Q: What does CCSD(T)//ωB97X-D3(BJ) give for gaseous ClCN (name: cyanogen chloride) (remark: not checked against measurements)?
A: The vertical photodetachment energy of the anion is 3.58 eV.

Q: What does r2SCAN-D4//ωB97X-D3(BJ) give for gaseous GaMe3(PH3) (name: trimethyl(phosphine)gallium) (remark: not checked against measurements; the ion is at best metastable)?
A: The vertical photodetachment energy of the anion is 1.01 eV.

Q: What does ωB97M-V//ωB97X-D3(BJ) give for gaseous S3 (name: trisulfur) (remark: not checked against measurements; spin-contaminated)?
A: The vertical photodetachment energy of the anion is 2.63 eV.

Q: What does CCSD(T)//ωB97X-D3(BJ) give for gaseous Ru(allyl)2 (name: bis(allyl)ruthenium) (remark: not checked against measurements)?
A: The vertical photodetachment energy of the anion is 1.41 eV.